Computed values

We ran r2SCAN+rVV10 on a bilayer of α-In2Se3 (fourfold side down) on α-In2Se3 (fourfold side up) midway between AcBbA BcCaB and AcBbA CaAbC stacking (sites lettered from the bottom, anions in capitals) (remark: not checked against measurements; a layer's own planes slip at some shifts, so it may keep its form only by symmetry) and found that its bilayer energy minus that of the AcBbA BcCaB stacking order is 19.93 meV per unit cell and its interlayer distance between facing atomic planes is 3.273 Å.